Computed values

- monoclinic Ca4LuO(BO3)3 in #8: r2SCAN (remark: without LO-TO splitting) highest-frequency Γ mode without LO–TO splitting 1363 cm⁻¹
- CsCuZrSe3 in Cmcm: r2SCAN+rVV10 (remark: without LO-TO splitting) highest-frequency Γ mode without LO–TO splitting 233 cm⁻¹
- Sr(AsF6)(BF4) in Pnma: r2SCAN (remark: has imaginary modes; without LO-TO splitting) highest-frequency Γ mode without LO–TO splitting 1120 cm⁻¹
- rhombohedral RbBiF6 in #148: r2SCAN (remark: without LO-TO splitting) highest-frequency Γ mode without LO–TO splitting 553 cm⁻¹
- monoclinic LaPN2 in #15: r2SCAN (remark: without LO-TO splitting) highest-frequency Γ mode without LO–TO splitting 990 cm⁻¹
- hexagonal W2MoS6 in #187: r2SCAN+rVV10 (remark: without LO-TO splitting) highest-frequency Γ mode without LO–TO splitting 473 cm⁻¹
- monoclinic Ba3Si2As4 in #15: r2SCAN+rVV10 (remark: without LO-TO splitting) highest-frequency Γ mode without LO–TO splitting 447 cm⁻¹
- hexagonal Ba6Nd2Ti4O17 in #194: r2SCAN (remark: has imaginary modes; without LO-TO splitting) highest-frequency Γ mode without LO–TO splitting 891 cm⁻¹
- monoclinic Ba3AsN in #12: r2SCAN+rVV10 (remark: has imaginary modes; without LO-TO splitting) highest-frequency Γ mode without LO–TO splitting 465 cm⁻¹
- monoclinic Cu3POSe3 in #8: r2SCAN (remark: without LO-TO splitting) highest-frequency Γ mode without LO–TO splitting 998 cm⁻¹
- orthorhombic FeGaF5 in #71: r2SCAN+U (remark: has imaginary modes; without LO-TO splitting) highest-frequency Γ mode without LO–TO splitting 659 cm⁻¹
- Ti3O in P-31c: r2SCAN (remark: without LO-TO splitting) highest-frequency Γ mode without LO–TO splitting 495 cm⁻¹
- hexagonal YbHg3 in #194: r2SCAN (remark: without LO-TO splitting) highest-frequency Γ mode without LO–TO splitting 104 cm⁻¹
- monoclinic C2H8Co2O8P2 in #14: r2SCAN+rVV10 (remark: without LO-TO splitting) highest-frequency Γ mode without LO–TO splitting 3593 cm⁻¹
- cubic Cs2ZnOs(CN)6 in #225: r2SCAN (remark: has imaginary modes; without LO-TO splitting) highest-frequency Γ mode without LO–TO splitting 2212 cm⁻¹
- trigonal Na6OSe2 in #164: r2SCAN (remark: has imaginary modes; without LO-TO splitting) highest-frequency Γ mode without LO–TO splitting 401 cm⁻¹
- pekovite (SrSi2B2O8): r2SCAN (remark: without LO-TO splitting) highest-frequency Γ mode without LO–TO splitting 1175 cm⁻¹
- tetragonal SnRuSbO6 in #102: r2SCAN (remark: without LO-TO splitting) highest-frequency Γ mode without LO–TO splitting 756 cm⁻¹
- MgW4O12 in P-42m: r2SCAN+U (remark: has imaginary modes; without LO-TO splitting) highest-frequency Γ mode without LO–TO splitting 921 cm⁻¹
- monoclinic V3S4 in #12: r2SCAN (remark: without LO-TO splitting) highest-frequency Γ mode without LO–TO splitting 386 cm⁻¹
- SrYAgS3 in Cmcm: r2SCAN (remark: has imaginary modes; without LO-TO splitting) highest-frequency Γ mode without LO–TO splitting 296 cm⁻¹
- orthorhombic SrPdIn in #62: r2SCAN (remark: without LO-TO splitting) highest-frequency Γ mode without LO–TO splitting 146 cm⁻¹
- ScV(PO4)2 in C2/m: r2SCAN+U (remark: without LO-TO splitting) highest-frequency Γ mode without LO–TO splitting 1158 cm⁻¹
- orthorhombic K3Na4Si3(BF4)F18 in #44: r2SCAN (remark: has imaginary modes; without LO-TO splitting) highest-frequency Γ mode without LO–TO splitting 1105 cm⁻¹
- L12 ScIn3: r2SCAN (remark: without LO-TO splitting) highest-frequency Γ mode without LO–TO splitting 191 cm⁻¹
- tetragonal BaSrCu2S2F2 in #99: r2SCAN (remark: without LO-TO splitting) highest-frequency Γ mode without LO–TO splitting 310 cm⁻¹
- double perovskite Ba2HoSbO6: r2SCAN (remark: without LO-TO splitting) highest-frequency Γ mode without LO–TO splitting 764 cm⁻¹
- triclinic Mn4GaAl in #2: r2SCAN (remark: without LO-TO splitting) highest-frequency Γ mode without LO–TO splitting 315 cm⁻¹
- orthorhombic Sr5As2OSe in #36: r2SCAN+rVV10 (remark: without LO-TO splitting) highest-frequency Γ mode without LO–TO splitting 404 cm⁻¹
- monoclinic NiTi2O2(PO4)2 in #14: r2SCAN+U (remark: without LO-TO splitting) highest-frequency Γ mode without LO–TO splitting 1146 cm⁻¹
- tetragonal Ba4SrTe5 in #139: r2SCAN+rVV10 (remark: without LO-TO splitting) highest-frequency Γ mode without LO–TO splitting 134 cm⁻¹
- BPSe4 in I222: r2SCAN+rVV10 (remark: without LO-TO splitting) highest-frequency Γ mode without LO–TO splitting 648 cm⁻¹